Calculated properties

Compound  Symmetry  System  Functional  Remark  Result
step Ti(CH3CH(CH2)O)* → Ti* + CH3CH(CH2)O* on the Si/Ti-terminated Ti5Si3(0001) surface  -  -  optB88-vdW//rev-vdW-DF2  the same calculation in rev-vdW-DF2 missed its lab check; the barrier may be too low, as DFT didn't follow the whole path  activation barrier relative to the adsorbed reactant 1.37 eV
OOH adsorbed on Ir(111) precovered with 2.9 CH2CHCH2 per nm²  -  1.03 nm² cell  r2SCAN+rVV10//rev-vdW-DF2  the same calculation in rev-vdW-DF2 missed its lab check on clean surfaces; an adsorbed state may be short-lived  formation energy with H2O(g) and H2(g) as reference states 3.28 eV
gaseous La(SiMe3)Cl2  -  name: dichloro(trimethylsilyl)lanthanum  binary-encounter-Bethe (BEB) theory on G0W0 levels//ωB97X-D3(BJ)  not checked against measurements  ⟨σ_ion v⟩ for Maxwellian electrons at kT_e = 2 eV 1.2e-15 m³/s; ⟨σ_ion v⟩ for Maxwellian electrons at kT_e = 3 eV 8.1e-15 m³/s; ⟨σ_ion v⟩ for Maxwellian electrons at kT_e = 5 eV 4.5e-14 m³/s; ⟨σ_ion v⟩ for Maxwellian electrons at kT_e = 10 eV 2.1e-13 m³/s
clean zb ZnS(110) slab  -  etch step *SH + *SH → *S + H2S(g) (H2S forming from SH and a neighbouring SH; once the site has reacted with 2 HCl), A = 1.22 nm² per surface cell  r2SCAN+rVV10  the initial surface may have a lower form; the path doesn't form the gaseous product; the saddle covers only a later part of the step  ZPVE correction to the reaction barrier -0.14 eV
TiSi  Pnma, No. 62  freestanding (001) thin film (t = 1.75 nm), [100] transport at 300 K, slab of 28 atomic layers, each face cut at a mixed Si–Ti layer 1.13 Å above the next such layer  RPBE on rescaled r2SCAN geometries  not checked against measurements  width-normalised ballistic conductance for a chemical potential shift of -0.2 eV 5.83 G₀/nm; width-normalised ballistic conductance for a chemical potential shift of -0.1 eV 4.77 G₀/nm; width-normalised ballistic conductance for a chemical potential shift of +0.1 eV 4.98 G₀/nm; width-normalised ballistic conductance for a chemical potential shift of +0.2 eV 4.64 G₀/nm
monoclinic ZrO2  P21/c  Cu on Zr's site, net spin 1 μB at charge 0 and 0 μB at charge -1  DD-r2SCAN + one-dimensional multiphonon theory with HSE06 coupling  the spin is unsure; a lower electronic state was found; the host also self-traps holes; from an extrapolated curve; near or past the s-wave limit, so it only shows fast capture; such values missed their lab check badly, and real capture can be far faster  hole trapping cross-section at 300 K, direct multiphonon mechanism, trap charge -1 before capture 3.4e-14 cm²
(101) surface of α-cristobalite SiO2 with a single-silanol density of 4.9 nm⁻²  -  N atom (in a molecule with no bond to the surface; bonded to 2 C and Zr; one of 4 alike) of intact adsorbed Zr(NEtMe)4, 0.61 nm⁻² coverage  r2SCAN on r2SCAN+rVV10 geometries  at best metastable, as a reacted form is lower  ground-state QTAIM charge of N -1.32 e; Bader atomic charge q(N) in the core-hole final state, hole charge counted -1.22 e; change in adsorbate Bader electron population from the ground state to the core-hole state (overestimates electron transfer) 0.07; range of initial-state N 1s core-level shifts among like atoms (max − min) 0.36 eV
polar orthorhombic HfO2 (space group 29) with cation-site Lu at 6.25% and compensating O vacancies on 1.56% of the O sublattice  -  (111) film, -2% biaxial strain, one Hf30Lu2O63 SQS  DFT-r2SCAN  not checked against measurements  orientationally averaged static dielectric constant, clamped cell 20.3; static dielectric constant perpendicular to the film plane at constant strain 21.4; mean high-frequency relative permittivity 4.66; clamped static relative permittivity along a (long axis) 18.0; static relative permittivity εr along the b axis at constant strain 21.5; εcc(0) at fixed strain, c being the polar axis 21.4
monoclinic HfO2  P21/c  S on O's site next to a vacancy of O, on the O site with 3 Hf neighbours at a mean 2.08 Å and the O site with 3 Hf neighbours at a mean 2.08 Å, net spin 1 μB at charge +3 and 0 μB at charge +2, in a metastable form at charge +2  HISS  it has rearranged away from the named sites; one charge is never the lowest (negative U); this method missed its lab check  ε(3+/2+) − Ev 1.59 eV; Ec − ε(3+/2+) 4.98 eV
aqueous [La(C4H3O6)(H2O)6] complex  -  tricapped trigonal prismatic, singlet, ligand bound by 1 alcohol O, 1 alcohol OH and 1 carboxyl O, protonated at coordinated alcohol O; ligand, in any protonation state: L-tartrate  ωB97M-V/SMD//B3LYP-D4 with no outer waters  -  WBI(La–O_alcohol) 0.51; La–O(carboxy) WBI 0.26; Wiberg bond order from La to the ligand's alcohol OH 0.20; lowest La–OH2 Wiberg bond index 0.21; maximum La–OH₂ Wiberg bond index 0.25
InF3(01-12)  -  ligand transfer F* + SiCl3(CH3) → Cl* + SiFCl2(CH3), which hands Cl to a top In atom (originally bonded to 6 F), 1.17 nm² cell  RPBE//r2SCAN+rVV10  r2SCAN+rVV10 missed its lab check on barriers  ΔE‡ relative to the adsorbed state 0.41 eV; ETS relative to the separated reactants 0.81 eV; reverse activation energy from the adsorbed products 0.94 eV
sinoite (Si2N2O)  -  chromium atom occupying a silicon lattice site (CrSi), charge 0, spin 1, about C1 symmetry, nucleus: Si with 1 O at 1.62 Å and 3 N at 1.71 to 1.73 Å, 3.14 Å from the atom with the most spin  DD-PBE0 on HSE06 geometries  -  Voronoi spin population of the atom 0.007 electrons